* reaction Al(Me-amd)I* → AlI* + Me-amd* on Al-terminated NiAl(100), Me-amd: N,N'-dimethylacetamidinate: harmonic transition-state theory on r2SCAN+rVV10//rev-vdW-DF2 (remark: the same calculation in rev-vdW-DF2 missed its lab check on barriers) log10 of the forward rate constant in s⁻¹ (200 °C) 5.8, log10 of the forward rate constant in s⁻¹ (300 °C) 7.2, log10 of the forward rate constant in s⁻¹ (400 °C) 8.2
* reaction Al(Me-amd)(C2H5)* → Al(Me-amd)* + C2H5* on Al-terminated Ni2Al3(10-11), Me-amd: N,N'-dimethylacetamidinate: harmonic transition-state theory on optB88-vdW//rev-vdW-DF2 (remark: the same calculation in rev-vdW-DF2 missed its lab check on barriers; the barrier may be far too high, as the top wasn't joined to the reactant; no saddle, as the path falls straight to the products) log10 of the forward rate constant in s⁻¹ (200 °C) -0.9, log10 of the forward rate constant in s⁻¹ (300 °C) 1.9, log10 of the forward rate constant in s⁻¹ (400 °C) 3.9, log10 of the backward rate constant in s⁻¹ (300 °C, per site at unit coverages) 3.8
* decomposition of *HCOOH to *HCO and *OH on CO-modified Ru(0001) (CO coverage 5.9 nm⁻²), in-plane cell area 1.02 nm²: harmonic transition-state theory on optB88-vdW//rev-vdW-DF2 (remark: the same calculation in rev-vdW-DF2 missed its lab check on clean surfaces' barriers) log10 of the forward rate constant in s⁻¹ (200 °C) 8.6, log10 of the forward rate constant in s⁻¹ (300 °C) 9.3, log10 of the forward rate constant in s⁻¹ (400 °C) 9.8
* reaction Ir(EtCp)(cod)* + O* → Ir(cyclo[C(CH2CH2)CHCHCHCH])(cod)* + OH* on Ir(100), cod: 1,5-cyclooctadiene: harmonic transition-state theory on r2SCAN+rVV10//rev-vdW-DF2 (remark: the same calculation in rev-vdW-DF2 missed its lab check on barriers; a lower path, on which other bonds change too, may exist) log10 of the forward rate constant in s⁻¹ (200 °C, per site at unit coverages) 5.0, log10 of the forward rate constant in s⁻¹ (300 °C, per site at unit coverages) 6.3, log10 of the forward rate constant in s⁻¹ (400 °C, per site at unit coverages) 7.2
* SiBr<sub>2</sub>I* → SiBr<sub>2</sub>* + I* on the Sc/Si-terminated ScSi(010) surface (lattice constants c < a < b): harmonic transition-state theory on RPBE//rev-vdW-DF2 (remark: the saddle is mainly another motion than the bond's breaking; further bonds break past the saddle) log10 of the forward rate constant in s⁻¹ (200 °C) 11.1, log10 of the forward rate constant in s⁻¹ (300 °C) 11.4, log10 of the forward rate constant in s⁻¹ (400 °C) 11.6, log10 of the backward rate constant in s⁻¹ (300 °C, per site at unit coverages) 0.0
* reaction Ru(dmbd)(CO)3* → Ru(CO)3* + dmbd* on Al-terminated RuAl(100) precovered with 14.9 Al per nm², 1.61 nm² cell, dmbd: 2,3-dimethylbutadiene: harmonic transition-state theory on RPBE//rev-vdW-DF2 (remark: the surface itself rearranges; an adsorbed state may be short-lived; the barrier may be far too high, as the path may not begin at the reactant's lowest pose; the layer is metastable; only an estimate, as no saddle converged; may be too fast, as any rise to the separated fragments isn't counted; further bonds break past the saddle; the reactant is unbound in this method, so this means little) log10 of the forward rate constant in s⁻¹ (200 °C) 10.5, log10 of the forward rate constant in s⁻¹ (300 °C) 11.2, log10 of the forward rate constant in s⁻¹ (400 °C) 11.7
* reaction Cu(P(CH3)3)(Cp)* → Cu(P(CH3)3)* + (Cp)* on Al-terminated θ-CuAl2(001) precovered with 6.0 C2H5 per nm², in-plane cell area 1.83 nm²: harmonic transition-state theory on r2SCAN+rVV10//rev-vdW-DF2 (remark: the same calculation in rev-vdW-DF2 missed its lab check on clean surfaces' barriers; the surface itself rearranges; it may split as it lands; the saddle has no imaginary mode on a rigid slab; the layer rearranges into a higher form than its reference, and a lower one may exist; the search may have missed a lower arrangement of the layer; getting through the layer probably has a higher barrier; may be too fast, as any rise to the separated fragments isn't counted) log10 of the forward rate constant in s⁻¹ (200 °C) -7.7, log10 of the forward rate constant in s⁻¹ (300 °C) -4.7, log10 of the forward rate constant in s⁻¹ (400 °C) -2.6
* fragmentation Ta(CH<sub>3</sub>O)(NH<sub>2</sub>)(a) → Ta(CH<sub>3</sub>O)(a) + NH<sub>2</sub>(a) on (10-11)-oriented ε-TaN with nitrogen termination: harmonic transition-state theory on RPBE//rev-vdW-DF2 log10 of the forward rate constant in s⁻¹ (200 °C) 6.3, log10 of the forward rate constant in s⁻¹ (300 °C) 7.5, log10 of the forward rate constant in s⁻¹ (400 °C) 8.3, log10 of the backward rate constant in s⁻¹ (300 °C, per site at unit coverages) 6.4
* the reaction NiCp2* → Ni(cyclo[CCHCHCHCH])(Cp)* + H* on Ni/Si-terminated NiSi(111) precovered with 2.6 N(CH3)2 per nm², 1.54 nm² cell: harmonic transition-state theory on rev-vdW-DF2 (remark: this method missed its lab check on clean surfaces' barriers; may be too fast, as any rise to the separated fragments isn't counted) log10 of the forward rate constant in s⁻¹ (200 °C) 7.3, log10 of the forward rate constant in s⁻¹ (300 °C) 8.4, log10 of the forward rate constant in s⁻¹ (400 °C) 9.3
* HCOOH(ads) → HCO(ads) + OH(ads) on Rh(100): harmonic transition-state theory on RPBE//rev-vdW-DF2 log10 of the forward rate constant in s⁻¹ (200 °C) 4.6, log10 of the forward rate constant in s⁻¹ (300 °C) 5.8, log10 of the forward rate constant in s⁻¹ (400 °C) 6.6, log10 of the backward rate constant in s⁻¹ (300 °C, per site at unit coverages) 4.2, log10 of the reaction probability per collision from the gas (300 °C) -9.2
* the reaction cyclo[C(CH3)(NCH3)N(CH3)Si]* → SiC(CH3)(NCH3)2* on Co(0001): harmonic transition-state theory on rev-vdW-DF2 (remark: this method missed its lab check on barriers; an earlier saddle may be higher; only an estimate, as no saddle converged) log10 of the forward rate constant in s⁻¹ (200 °C) 5.3, log10 of the forward rate constant in s⁻¹ (300 °C) 6.6, log10 of the forward rate constant in s⁻¹ (400 °C) 7.6, log10 of the backward rate constant in s⁻¹ (300 °C) 10.9
* dissociation of adsorbed MoOCl<sub>4</sub> into adsorbed MoOCl<sub>3</sub> and Cl on the Mo-covered, Si-terminated Mo<sub>3</sub>Si(110) surface (17.7 Mo nm⁻²), in-plane cell area 1.35 nm²: harmonic transition-state theory on optB88-vdW//rev-vdW-DF2 (remark: the same calculation in rev-vdW-DF2 missed its lab check on clean surfaces' barriers; an adsorbed state may be short-lived; it may split as it lands; may be too fast, as any rise to the separated fragments isn't counted) log10 of the forward rate constant in s⁻¹ (200 °C) 9.8, log10 of the forward rate constant in s⁻¹ (300 °C) 10.3, log10 of the forward rate constant in s⁻¹ (400 °C) 10.7
* reaction (MeCp)* → cyclo[C(CH2)CHCHCHCH]* + H* on Al-terminated D023-ZrAl3(110): harmonic transition-state theory on rev-vdW-DF2 (remark: this method missed its lab check on barriers) log10 of the forward rate constant in s⁻¹ (200 °C) 0.4, log10 of the forward rate constant in s⁻¹ (300 °C) 2.4, log10 of the forward rate constant in s⁻¹ (400 °C) 3.9, log10 of the backward rate constant in s⁻¹ (300 °C, per site at unit coverages) 4.4
* reaction Co(Me-amd)2* → Co(CH3NC(CH3)NCH2)(Me-amd)* + H* on Co/Si-terminated CoSi(100) precovered with 5.1 CH3 per nm², 1.56 nm² cell, Me-amd: N,N'-dimethylacetamidinate: harmonic transition-state theory on RPBE//rev-vdW-DF2 (remark: may be too fast, as any rise to the separated fragments isn't counted; the reactant is unbound in this method, so this means little) log10 of the forward rate constant in s⁻¹ (200 °C) -1.1, log10 of the forward rate constant in s⁻¹ (300 °C) 1.3, log10 of the forward rate constant in s⁻¹ (400 °C) 3.0
* reaction Ti(N(CH3)2)2Cl2* → Ti(CH3NCH2)(N(CH3)2)Cl2* + H* on Si-terminated C54-TiSi2(111) precovered with 5.1 I per nm², in-plane cell area 1.36 nm²: harmonic transition-state theory on r2SCAN+rVV10//rev-vdW-DF2 (remark: the same calculation in rev-vdW-DF2 missed its lab check on clean surfaces' barriers; may be too fast, as any rise to the separated fragments isn't counted) log10 of the forward rate constant in s⁻¹ (200 °C) -1.0, log10 of the forward rate constant in s⁻¹ (300 °C) 1.3, log10 of the forward rate constant in s⁻¹ (400 °C) 2.9, log10 of the reaction probability per collision from the gas (300 °C, if the layer doesn't block it) -11.0
* the reaction TaCl* → Ta* + Cl* on Si-terminated TaSi2(10-12) precovered with 15.7 Si per nm², 1.53 nm² cell: harmonic transition-state theory on optB88-vdW//rev-vdW-DF2 (remark: the same calculation in rev-vdW-DF2 missed its lab check on clean surfaces' barriers; an adsorbed state may be short-lived; the layer has a lower arrangement that the search missed; the surface itself rearranges; the layer rearranges into a higher form than its reference, and a lower one may exist; the layer is metastable; only an estimate, as no saddle converged) log10 of the forward rate constant in s⁻¹ (200 °C) -0.5, log10 of the forward rate constant in s⁻¹ (300 °C) 1.7, log10 of the forward rate constant in s⁻¹ (400 °C) 3.3